DFT results

Within PBE, Ga2NiFeZr2 (space group Pmn21) is found to have a shear modulus of 42 GPa and a Young's modulus (Y) of 114 GPa.
BaSi2S5 (space group R-3c) was studied in r2SCAN, where its formation enthalpy equals -1.29 eV/atom.